DFT results

RbHS (space group R3m), (112̄0) face, 7.7 Å slab by r2SCAN+D3(BJ) -> electron affinity 1.24 eV
Zr₃Y (space group P6₃/mmc), (0001) face, 7.8 Å slab by r²SCAN -> mean distance to the nearest neighbour 3.122 Å, distance between the film's outermost nuclei 5.365 Å, shortest distance between two atoms 3.047 Å
Cu₂Pd₃Mg, (101̄0) thin film, ~7 Å thick ({211} of the parent cubic lattice) by HSE06 (remark: doubtful) -> work function 4.54 eV
AlGa₇Se₆S₂ (space group P3m1), Bi dopant on a S site (next to 3 Ga), site fraction 1/6 by rVV10 -> substitution energy 2.27 eV
Sn₅Pd (space group Fmmm) by BEEF-vdW -> density of states within about 0.4 eV of the Fermi level 0.463 states/eV per atom
PbCaF₆ (space group Fm3̄m), In dopant on a Pb site, site fraction 1/4 by WC -> net spin moment of the cell 1 μB, largest spin moment on one atom 0.143 μB
Mo₂C (space group Pnnm), (010) face, 13.0 Å slab by optB88-vdW -> density of states within about 0.2 eV of the Fermi level 0.653 states/eV per atom
InZnLa₂ (space group P4/mmm), (110) face, 8.0 Å slab by r²SCAN -> density of states within about 0.2 eV of the Fermi level 0.960 states/eV per atom
Ba2Se3 (space group Cmc21), (010) surface, 17.6 Å film by GGA-PBEsol -> mean distance to the nearest neighbour 2.883 Å, distance between the film's outermost nuclei 17.29 Å, shortest distance between two atoms 2.456 Å
Zn₈S₅SeTe₂ (space group P3m1), neutral Zn monovacancy (site 3 of 8), 48-atom simulation cell, with respect to the elemental phases by LDA (remark: doubtful: it includes the strain energy of another functional's geometry) -> formation energy 2.98 eV
V₅Nb (space group P2/m) by HSE06 -> computed band gap 0.00 eV
MgCaS₂O₈ (space group P3̄m1) by GGA-PBEsol -> shear modulus (Hill average) 39.33 GPa, Young's modulus (Hill average) 101.3 GPa, elastic constant C11 164.9 GPa, elastic constant C12 74.64 GPa, elastic constant C13 41.24 GPa, elastic constant C33 104.8 GPa
Sn₂PtPd₂ (space group Cmc2₁) by r2SCAN+D3(BJ)-ATM -> density of states within about 0.2 eV of the Fermi level 0.326 states/eV per atom
SrCaMg6 (space group P4/mmm) by PET-OMat-S (machine-learned potential) -> formation energy -0.03 eV/atom
Cu₅Pt₇ (space group C2/m), (010) face, 12.1 Å slab by r²SCAN -> mean distance to the nearest neighbour 2.608 Å, distance between the film's outermost nuclei 10.68 Å, shortest distance between two atoms 2.508 Å
Pb₈S₇Se (space group Cmmm), P dopant on a S site (site 2 of 3), site fraction 1/14 by MACE-MPA-0 (machine-learned potential) -> substitution energy 1.65 eV